Task: estimate the harmonic transition-state theory on rev-vdW-DF2 result for the surface dissociation step AlCl2* + * → AlCl* + Cl* on Al/Rh-terminated RhAl(110) (remark: this method missed its lab check on barriers).
Answer: 200 °C forward rate constant, log10(k/s⁻¹) 11.2, 300 °C forward rate constant, log10(k/s⁻¹) 11.4, 400 °C forward rate constant, log10(k/s⁻¹) 11.6 and log10(k_rev/s⁻¹) at 300 °C, per site at unit coverages 10.9

Q: What does harmonic transition-state theory on RPBE//rev-vdW-DF2 give for formation of cyclo[CCH(O)CH2CH2CCHCH2CH2]* and H* from cyclo[CCH2CH2CH(O)CHCH2CH2CH]* on the Rh(211) facet?
A: The 200 °C forward rate constant, log10(k/s⁻¹) is 10.9, the 300 °C forward rate constant, log10(k/s⁻¹) is 11.3, the 400 °C forward rate constant, log10(k/s⁻¹) is 11.5 and the log10(k_rev/s⁻¹) at 300 °C, per site at unit coverages is 13.1.

Q: What does harmonic transition-state theory on optB88-vdW//rev-vdW-DF2 give for Ru(C2H5)(CO)* → Ru(C2H5)* + CO* on Ru(0001) (remark: the same calculation in rev-vdW-DF2 missed its lab check on barriers)?
A: The 200 °C forward rate constant, log10(k/s⁻¹) is 10.5, the 300 °C forward rate constant, log10(k/s⁻¹) is 11.0, the 400 °C forward rate constant, log10(k/s⁻¹) is 11.4 and the log10(k_rev/s⁻¹) at 300 °C, per site at unit coverages is 9.1.

Q: What does harmonic transition-state theory on RPBE//rev-vdW-DF2 give for the dissociation of adsorbed SiBrN(CH3)2 into adsorbed N(CH3)2 and SiBr on the Si-terminated Mo3Si(110) surface?
A: The 200 °C forward rate constant, log10(k/s⁻¹) is 7.1, the 300 °C forward rate constant, log10(k/s⁻¹) is 8.3, the 400 °C forward rate constant, log10(k/s⁻¹) is 9.2 and the log10(k_rev/s⁻¹) at 300 °C, per site at unit coverages is 9.6.

Task: estimate the harmonic transition-state theory on rev-vdW-DF2 result for the reaction TiBr* → Ti* + Br* on N/Ti-terminated TiN(100) (remark: this method missed its lab check on barriers).
Answer: 200 °C forward rate constant, log10(k/s⁻¹) 2.1, 300 °C forward rate constant, log10(k/s⁻¹) 3.9, 400 °C forward rate constant, log10(k/s⁻¹) 5.2 and log10(k_rev/s⁻¹) at 300 °C, per site at unit coverages 12.8

Q: What does harmonic transition-state theory on optB88-vdW//rev-vdW-DF2 give for SiH(CH3)3* → SiH(CH3)2* + CH3* on Ir(111) (remark: the same calculation in rev-vdW-DF2 missed its lab check on barriers; it probably has a faster way to split)?
A: The 200 °C forward rate constant, log10(k/s⁻¹) is 0.2, the 300 °C forward rate constant, log10(k/s⁻¹) is 2.1, the 400 °C forward rate constant, log10(k/s⁻¹) is 3.4, the log10(k_rev/s⁻¹) at 300 °C, per site at unit coverages is -4.1 and the log10 of the reaction probability per gas-surface collision at 300 °C is -8.2.

Task: estimate the harmonic transition-state theory on r2SCAN+rVV10//rev-vdW-DF2 result for SiCl3N(CH3)2* → N(CH3)2* + SiCl3* on the Si-terminated C49-TiSi2(021) surface (a < c < b) (remark: the same calculation in rev-vdW-DF2 missed its lab check on barriers; only an estimate, as no saddle converged).
Answer: 200 °C forward rate constant, log10(k/s⁻¹) -6.1, 300 °C forward rate constant, log10(k/s⁻¹) -2.8, 400 °C forward rate constant, log10(k/s⁻¹) -0.5, log10(k_rev/s⁻¹) at 300 °C, per site at unit coverages -9.8 and log10 of the reaction probability per gas-surface collision at 300 °C -14.8

Task: estimate the harmonic transition-state theory on optB88-vdW//rev-vdW-DF2 result for the reaction Al(CH3)2ClF* + TaF4* → Ta(CH3)F4* + Al(CH3)ClF* on the Al-terminated Al3Ta(110) surface (remark: the same calculation in rev-vdW-DF2 missed its lab check on barriers; the saddle is only one stage's, and another may be higher; the barrier may be too low, as DFT didn't follow the whole path; DFT didn't follow the whole path).
Answer: log10 of the site-normalized forward rate constant in s⁻¹ at unit coverages, 200 °C -0.8, log10 of the site-normalized forward rate constant in s⁻¹ at unit coverages, 300 °C 1.3, log10 of the site-normalized forward rate constant in s⁻¹ at unit coverages, 400 °C 2.7 and log10(k_rev/s⁻¹) at 300 °C, per site at unit coverages 2.3

Task: estimate the harmonic transition-state theory on r2SCAN+rVV10//rev-vdW-DF2 result for the reaction BC* → B* + C* on Ni-terminated δ-Ni2Si(100) (axes b < a < c) (remark: the same calculation in rev-vdW-DF2 missed its lab check on barriers).
Answer: 200 °C forward rate constant, log10(k/s⁻¹) -2.4, 300 °C forward rate constant, log10(k/s⁻¹) 0.3, 400 °C forward rate constant, log10(k/s⁻¹) 2.2 and log10(k_rev/s⁻¹) at 300 °C, per site at unit coverages 5.0

Q: What does harmonic transition-state theory on optB88-vdW//rev-vdW-DF2 give for the reaction MoCp(CO)(NO)* → MoCp(NO)* + CO* on Mo(110) (remark: the same calculation in rev-vdW-DF2 missed its lab check on barriers)?
A: The 200 °C forward rate constant, log10(k/s⁻¹) is 4.1, the 300 °C forward rate constant, log10(k/s⁻¹) is 5.8, the 400 °C forward rate constant, log10(k/s⁻¹) is 6.9 and the log10(k_rev/s⁻¹) at 300 °C, per site at unit coverages is 11.9.

Q: What does harmonic transition-state theory on optB88-vdW//rev-vdW-DF2 give for the reaction chain-C6* → CCCC* + C2* on Al-terminated θ-CuAl2(001) (chain-C6: a chain of bare carbon atoms) (remark: the same calculation in rev-vdW-DF2 missed its lab check on barriers; the surface itself rearranges)?
A: The 200 °C forward rate constant, log10(k/s⁻¹) is -2.1, the 300 °C forward rate constant, log10(k/s⁻¹) is 0.5, the 400 °C forward rate constant, log10(k/s⁻¹) is 2.3 and the log10(k_rev/s⁻¹) at 300 °C, per site at unit coverages is 2.7.

Task: estimate the harmonic transition-state theory on optB88-vdW//rev-vdW-DF2 result for CCCCC* → CCCC* + C* on Si-terminated NiSi2(111) (remark: the same calculation in rev-vdW-DF2 missed its lab check on barriers; the surface itself rearranges).
Answer: 200 °C forward rate constant, log10(k/s⁻¹) -6.0, 300 °C forward rate constant, log10(k/s⁻¹) -2.8, 400 °C forward rate constant, log10(k/s⁻¹) -0.6 and log10(k_rev/s⁻¹) at 300 °C, per site at unit coverages 7.7

Q: What does harmonic transition-state theory on RPBE//rev-vdW-DF2 give for the dissociation of adsorbed SiH3SiH into adsorbed SiH3 and SiH on the Si-terminated Mo5Si3(110) surface (remark: the saddle is mainly another motion than the bond's breaking)?
A: The 200 °C forward rate constant, log10(k/s⁻¹) is 6.6, the 300 °C forward rate constant, log10(k/s⁻¹) is 7.7, the 400 °C forward rate constant, log10(k/s⁻¹) is 8.5 and the log10(k_rev/s⁻¹) at 300 °C, per site at unit coverages is 3.1.

Task: estimate the harmonic transition-state theory on r2SCAN+rVV10//rev-vdW-DF2 result for the dissociation of adsorbed MoNCl2 into adsorbed MoNCl and Cl on Mo/N-terminated β-Mo2N(001) (remark: the same calculation in rev-vdW-DF2 missed its lab check on barriers).
Answer: 200 °C forward rate constant, log10(k/s⁻¹) 8.6, 300 °C forward rate constant, log10(k/s⁻¹) 9.3, 400 °C forward rate constant, log10(k/s⁻¹) 9.9 and log10(k_rev/s⁻¹) at 300 °C, per site at unit coverages 6.8

Task: estimate the harmonic transition-state theory on RPBE//rev-vdW-DF2 result for the elementary step CH3C(O)N* + O* → CH2C(O)N* + OH* on Cu(111).
Answer: log10 of the site-normalized forward rate constant in s⁻¹ at unit coverages, 200 °C -0.1, log10 of the site-normalized forward rate constant in s⁻¹ at unit coverages, 300 °C 2.0, log10 of the site-normalized forward rate constant in s⁻¹ at unit coverages, 400 °C 3.5 and log10(k_rev/s⁻¹) at 300 °C, per site at unit coverages 11.5

Task: estimate the harmonic transition-state theory on rev-vdW-DF2 result for the surface dissociation step CH3N(C)CH2CH2N(CH3)CH3* + * → CH3N(C)CH2CH2N(CH2)CH3* + H* on Al/Ni-terminated NiAl(110) (remark: this method missed its lab check on barriers).
Answer: 200 °C forward rate constant, log10(k/s⁻¹) -0.8, 300 °C forward rate constant, log10(k/s⁻¹) 1.5, 400 °C forward rate constant, log10(k/s⁻¹) 3.2 and log10(k_rev/s⁻¹) at 300 °C, per site at unit coverages 5.1

Q: What does harmonic transition-state theory on RPBE//rev-vdW-DF2 give for the reaction Al(N(CH3)2)* + H* → Al* + HN(CH3)2* on Al/Ir-terminated IrAl(110) (remark: the saddle has no imaginary mode on a rigid slab; the saddle is only one stage's, and another may be higher; DFT didn't follow the whole path)?
A: The log10 of the site-normalized forward rate constant in s⁻¹ at unit coverages, 200 °C is -6.3, the log10 of the site-normalized forward rate constant in s⁻¹ at unit coverages, 300 °C is -3.2, the log10 of the site-normalized forward rate constant in s⁻¹ at unit coverages, 400 °C is -1.0 and the log10(k_rev/s⁻¹) at 300 °C, per site at unit coverages is 9.5.

Q: What does harmonic transition-state theory on r2SCAN+rVV10//rev-vdW-DF2 give for the reaction C2H4* → 2 CH2* on Si-terminated MnP-type RhSi(011) (axes b < a < c) (remark: the same calculation in rev-vdW-DF2 missed its lab check on barriers)?
A: The 200 °C forward rate constant, log10(k/s⁻¹) is -5.4, the 300 °C forward rate constant, log10(k/s⁻¹) is -2.1, the 400 °C forward rate constant, log10(k/s⁻¹) is 0.2, the log10(k_rev/s⁻¹) at 300 °C, per site at unit coverages is 1.3 and the log10 of the reaction probability per gas-surface collision at 300 °C is -9.2.

Task: estimate the harmonic transition-state theory on RPBE//rev-vdW-DF2 result for the reaction CoCl2* + H* → CoCl* + HCl* on the Co/Si-terminated CoSi(100) surface.
Answer: log10 of the site-normalized forward rate constant in s⁻¹ at unit coverages, 200 °C -1.4, log10 of the site-normalized forward rate constant in s⁻¹ at unit coverages, 300 °C 1.3, log10 of the site-normalized forward rate constant in s⁻¹ at unit coverages, 400 °C 3.2 and log10(k_rev/s⁻¹) at 300 °C, per site at unit coverages 10.3

Task: estimate the harmonic transition-state theory on RPBE//rev-vdW-DF2 result for the reaction SiH3OH* → SiH2OH* + H* on Si-terminated tetragonal WSi2(112).
Answer: 200 °C forward rate constant, log10(k/s⁻¹) 8.2, 300 °C forward rate constant, log10(k/s⁻¹) 8.8, 400 °C forward rate constant, log10(k/s⁻¹) 9.2, log10(k_rev/s⁻¹) at 300 °C, per site at unit coverages 1.6 and log10 of the reaction probability per gas-surface collision at 300 °C -8.1

Q: What does harmonic transition-state theory on rev-vdW-DF2 give for the splitting of surface-bound SiH4 into surface-bound SiH3 and one hydrogen adatom on the molybdenum/silicon-terminated (110) face of tetragonal MoSi2 (remark: this method missed its lab check on barriers)?
A: The 200 °C forward rate constant, log10(k/s⁻¹) is 12.8, the 300 °C forward rate constant, log10(k/s⁻¹) is 12.9, the 400 °C forward rate constant, log10(k/s⁻¹) is 12.9, the log10(k_rev/s⁻¹) at 300 °C, per site at unit coverages is 12.8 and the log10 of the reaction probability per gas-surface collision at 300 °C is 0.0.

Task: estimate the harmonic transition-state theory on rev-vdW-DF2 result for Si2H6* + Cl* → SiH3SiH2* + HCl* on Si-terminated NbSi2(10-12) (remark: this method missed its lab check on barriers).
Answer: log10 of the site-normalized forward rate constant in s⁻¹ at unit coverages, 200 °C 0.4, log10 of the site-normalized forward rate constant in s⁻¹ at unit coverages, 300 °C 2.7, log10 of the site-normalized forward rate constant in s⁻¹ at unit coverages, 400 °C 4.3 and log10(k_rev/s⁻¹) at 300 °C, per site at unit coverages 7.5

Task: estimate the harmonic transition-state theory on rev-vdW-DF2 result for the reaction NiCl2* + Si* → NiCl* + SiCl* on Ni/Si-terminated NiSi(111) (remark: this method missed its lab check on barriers).
Answer: log10 of the site-normalized forward rate constant in s⁻¹ at unit coverages, 200 °C 7.1, log10 of the site-normalized forward rate constant in s⁻¹ at unit coverages, 300 °C 8.1, log10 of the site-normalized forward rate constant in s⁻¹ at unit coverages, 400 °C 8.8 and log10(k_rev/s⁻¹) at 300 °C, per site at unit coverages 4.9

Q: What does harmonic transition-state theory on RPBE//rev-vdW-DF2 give for the reaction CH2CHCC* → CHCHCC* + H* on Al/Co-terminated CoAl(110)?
A: The 200 °C forward rate constant, log10(k/s⁻¹) is 11.5, the 300 °C forward rate constant, log10(k/s⁻¹) is 11.8, the 400 °C forward rate constant, log10(k/s⁻¹) is 12.1 and the log10(k_rev/s⁻¹) at 300 °C, per site at unit coverages is 7.4.

Q: What does harmonic transition-state theory on RPBE//rev-vdW-DF2 give for the reaction Sc(acac)* → Sc(CH3C(O)CHC(CH2)O)* + H* on Al/Sc-terminated Al3Sc(111) (acac: acetylacetonate)?
A: The 200 °C forward rate constant, log10(k/s⁻¹) is 1.2, the 300 °C forward rate constant, log10(k/s⁻¹) is 3.2, the 400 °C forward rate constant, log10(k/s⁻¹) is 4.6 and the log10(k_rev/s⁻¹) at 300 °C, per site at unit coverages is 6.8.

Q: What does harmonic transition-state theory on RPBE//rev-vdW-DF2 give for CH3CH2CH(ads) → CH3CH2C(ads) + H(ads) on the Co(0001) surface?
A: The 200 °C forward rate constant, log10(k/s⁻¹) is 12.4, the 300 °C forward rate constant, log10(k/s⁻¹) is 12.5, the 400 °C forward rate constant, log10(k/s⁻¹) is 12.6 and the log10(k_rev/s⁻¹) at 300 °C, per site at unit coverages is 7.6.